DFT results

compound; symmetry; system; functional; remark; ΔE_sub [eV]
SnSi₇C₈; C2; nitrogen incorporated on the carbon sublattice (N_C) (site 1 of 4), 1 of 24 replaced; r2SCAN+D3(BJ)-ATM; doubtful: the cell isn't fully relaxed; -0.18
BaSrAgSb; F-43m; germanium incorporated on the antimony sublattice (Ge_Sb), 1 of 8 replaced; PET-MAD-S 1.6 (machine-learned potential); -; 1.35
In₂Al₄N₃P₃; P1; cadmium incorporated on the indium sublattice (Cd_In) (site 1 of 2), 1 of 4 replaced; PBEsol; -; -0.08
HfTiSe₄; P2/m; vanadium incorporated on the titanium sublattice, 1 of 4 replaced; rVV10; -; 1.62
1T-SnSe₂; P-3m1; rhodium incorporated on the tin sublattice (Rh_Sn), 1 of 9 replaced; optB88-vdW; -; -0.39
ZrS; P4/nmm; iridium incorporated on the zirconium sublattice (Ir_Zr), 1 of 16 replaced; HSE06; doubtful: the cells may differ in a second way, such as a distortion that only some of them made, so their differences needn't come from the stated change; 1.78
PtNi₃GeSi₃; R3; aluminum incorporated on the germanium sublattice (Al_Ge), 1 of 4 replaced; PBEsol; -; -1.41
RuIrCo; I4mm; palladium incorporated on the ruthenium sublattice (Pd_Ru), 1 of 9 replaced; r2SCAN+rVV10; -; 0.26
Cr3Si-type Nb₃Pt; -; aluminum incorporated on the platinum sublattice (Al_Pt), 1 of 8 replaced; SevenNet-l3i5 (machine-learned potential); -; 0.91
SnSb₄Se₇; P2₁/m; indium incorporated on the tin sublattice (In_Sn), 1 of 4 replaced; rVV10; -; 0.49
Sc₄ZnC₂Bi; P-6m2; hafnium incorporated on the scandium sublattice (Hf_Sc) (site 2 of 2), 1 of 16 replaced; PBEsol; -; -0.36
rock-salt KH; -; cesium incorporated on the potassium sublattice (Cs_K), 1 of 16 replaced; r²SCAN; -; 0.28
RuCoGaGe; F-43m; mercury incorporated on the gallium sublattice (Hg_Ga), 1 of 8 replaced; AM05; doubtful: it includes the strain energy of another functional's geometry; 2.12
Mg2LaPd; Cmcm; Cd substituting for Mg, 1 in 12; PBEsol; -; -0.23
MgBe₂Te₃; Cc; boron incorporated on the beryllium sublattice (B_Be) (site 1 of 2), 1 of 12 replaced; PBEsol; doubtful; 3.26
Ba₃Ga₂Si₄; C2/m; tin incorporated on the gallium sublattice (Sn_Ga), 1 of 6 replaced; r²SCAN; -; 0.54